* SnMoO5 (P21/m), sheet, 2 layers: HSE06@PBE calculated band gap 4.13 eV
* Ga3AlAs2P2 (P1, No. 1), substitutional cadmium on the gallium site (site 3 of 3), 1 in every 12 substituted: DFT (PBEsol) substitution energy 1.37 eV